[transition-state theory on RPBE//r²SCAN+rVV10] α-cristobalite SiO2(101) with a single-silanol density of 4.9 nm⁻², reaction La-O-H* + Ti(OMe)4 → La-O-Ti(OMe)3* + MeOH (next cycle's ligand exchange; following O-H* + LaCp3 → O-La(C5H5)2* + CpH and then O-La(C5H5)2* + H2O → O-La(C5H5)(OH)* + CpH and then O-La(C5H5)(OH)* + H2O → O-La(OH)2* + CpH; the grafted La is bonded to two O and two OH of the surface), 1.63 nm² surface cell (remark: r2SCAN+rVV10 missed its lab check on barriers; the starting surface has a lower form): log10(k/s⁻¹) from the adsorbed state at 100 °C = 7.0, log10(k/s⁻¹) from the adsorbed state at 200 °C = 8.2, log10(k/s⁻¹) from the adsorbed state at 300 °C = 9.0, log10(k/s⁻¹) from the adsorbed state at 400 °C = 9.5